Calculated properties

AgIn3Sb2Te2 (P-4m2, no. 115) was studied in Boltzmann equation in r2SCAN+rVV10, where its off-diagonal share of the lattice thermal conductivity at room temperature from r2SCAN Boltzmann transport equals 3.00 % and its mean fractional phonon linewidth at room temperature from r²SCAN Boltzmann transport calculations equals 2.70 %. InSe3 (P1, no. 1) was studied in Boltzmann equation in r2SCAN+rVV10, where its off-diagonal share of the lattice thermal conductivity at room temperature from r2SCAN Boltzmann transport equals 5.28 %, its κ_lat anisotropy (most conductive over least conductive direction) at room temperature in r2SCAN with a dispersion correction equals 4.07, its worst-direction phonon thermal conductivity k_ph at room temperature (Boltzmann transport, r2SCAN) equals 0.50 W/(m·K) and its mean relative phonon linewidth at room temperature (dispersion-corrected r2SCAN) equals 2.2 %. Within Boltzmann equation in r2SCAN+rVV10, LiPrAg2P2 (P-3m1, no. 164) is found to have an off-diagonal share of the lattice thermal conductivity at room temperature from r2SCAN Boltzmann transport of 11.60 % and a mean fractional phonon linewidth at room temperature from r²SCAN Boltzmann transport calculations of 5.88 %. Zr3GeO8 (I-42m) was studied in Boltzmann equation in r2SCAN, where its off-diagonal share of the lattice thermal conductivity at room temperature from r2SCAN Boltzmann transport equals 11.00 %, its max/min LTC anisotropy at room temperature (DFT-r2SCAN + BTE) equals 1.27, its worst-direction phonon thermal conductivity k_ph at room temperature (Boltzmann transport, r2SCAN) equals 3.82 W/(m·K), its mode-averaged phonon linewidth normalized by frequency at room temperature with the r2SCAN meta-GGA equals 2.3 % and its κ_l,avg at room temperature (r²SCAN) equals 4.52 W/(m·K).